Computed values

- YBi2O4Br (space group P4/mmm), at 300 K: r²SCAN median velocity of phonons carrying heat along the worst-conducting direction 1.6 km s⁻¹, median phonon lifetime (heat-carrying modes, minimum-κ direction) 40 ps
- yavapaiite-type BaGe(PO₄)₂ (space group C2/m), at 600 K: r²SCAN median v_g (heat carriers, highest-κ direction) 2.5 km s⁻¹, median lifetime of phonons carrying heat along the best-conducting direction 0.62 ps
- monoclinic TaS₄ (space group C2/c), at 600 K: r2SCAN+rVV10 median v_g (heat carriers, highest-κ direction) 3.3 km s⁻¹, median lifetime of phonons carrying heat along the best-conducting direction 8.6 ps
- monoclinic YbCuW₂O₈ (space group P2/c), at 300 K: r²SCAN median v_g (heat carriers, highest-κ direction) 1.5 km s⁻¹, median lifetime of phonons carrying heat along the best-conducting direction 2.6 ps
- PbO (space group Pmn21), at 300 K: r2SCAN+rVV10 median v_g (heat carriers, highest-κ direction) 1.9 km s⁻¹, median lifetime of phonons carrying heat along the best-conducting direction 6.7 ps
- monoclinic YAuO₃ (space group P2₁/m), at 300 K: r²SCAN median v_g (heat carriers, highest-κ direction) 2.2 km s⁻¹, median lifetime of phonons carrying heat along the best-conducting direction 13 ps
- orthorhombic Ta₂Pd₃S₈ (space group Pbam), at 600 K: r²SCAN median v_g (heat carriers, highest-κ direction) 2.3 km s⁻¹, median lifetime of phonons carrying heat along the best-conducting direction 12 ps
- monoclinic InSiTe₃ (space group C2/m), at 600 K: r2SCAN+rVV10 median v_g (heat carriers, highest-κ direction) 1.8 km s⁻¹, median lifetime of phonons carrying heat along the best-conducting direction 8.5 ps
- orthorhombic La₂OS₂ (space group Pnma), at 600 K: r²SCAN median v_g (heat carriers, highest-κ direction) 1.7 km s⁻¹, median lifetime of phonons carrying heat along the best-conducting direction 3.7 ps
- hexagonal WMoSe₄ (space group P-6m2), at 300 K: r2SCAN+rVV10 median v_g (heat carriers, highest-κ direction) 2.4 km s⁻¹, median lifetime of phonons carrying heat along the best-conducting direction 43 ps
- monoclinic BiAlSe (space group P2₁/m), at 600 K: r2SCAN+rVV10 median v_g (heat carriers, highest-κ direction) 1.5 km s⁻¹, median lifetime of phonons carrying heat along the best-conducting direction 6.3 ps
- monoclinic Ge₂SbS₃ (space group P2₁/m), at 300 K: r2SCAN+rVV10 median velocity of phonons carrying heat along the worst-conducting direction 1.3 km s⁻¹, median phonon lifetime (heat-carrying modes, minimum-κ direction) 19 ps